First-principles data

1. Te₆Zr₅ (#164): vdW-DF-cx density of states within about 0.4 eV of the Fermi energy 0.620 states/eV per atom
2. ordered Hf₀.₂₅Ti₀.₇₅N (#139): DFT (PBEsol) density of states within about 0.4 eV of the Fermi energy 0.421 states/eV per atom
3. Ag₇Cu (#225): r2SCAN meta-GGA density of states within about 0.4 eV of the Fermi energy 0.259 states/eV per atom
4. TiRuSi (Pnma): mTASK density of states within about 0.4 eV of the Fermi energy 0.289 states/eV per atom
5. GaRh₂SiY (#129), neutral missing Si atom, supercell size: 30 atoms: HISS density of states within about 0.4 eV of the Fermi energy 0.390 states/eV per atom
6. Pt₄Rh₇Ru (#164), Au on the Rh site (site 4 of 4), Au doping level: 14.3%: HSE06 hybrid DFT density of states within about 0.4 eV of the Fermi energy 0.951 states/eV per atom
7. AuAg4In7 (Amm2), neutral Au-on-In antisite (10-fold site), 24-atom cell: rev-vdW-DF2 density of states within about 0.4 eV of the Fermi energy 0.370 states/eV per atom
8. CaIn₅Zn (#123), Sn on the Zn site, sublattice concentration 1/4: r²SCAN+D3(BJ) density of states within about 0.4 eV of the Fermi energy 0.339 states/eV per atom
9. SeZn₄Zr₃ (#140), S on the Se site, sublattice concentration 1/4: r2SCAN meta-GGA density of states within about 0.4 eV of the Fermi energy 0.471 states/eV per atom
10. AgInSe₂ (#166), Te on the Se site, sublattice concentration 1/26: HSE06 hybrid DFT density of states within about 0.4 eV of the Fermi energy 0.245 states/eV per atom
11. BMn₂ (#140), O on the B site, O doping level: 12.5%: r²SCAN-L density of states within about 0.4 eV of the Fermi energy 1.017 states/eV per atom
12. Al₉Mo₂Pt (#146), neutral Al on the Mo site (next to 9 Al and 3 Pt), supercell size: 48 atoms: r2SCAN meta-GGA (remark: doubtful: the average over energy may be far from the value at the Fermi level itself, and can even change the other way) density of states within about 0.4 eV of the Fermi energy 0.311 states/eV per atom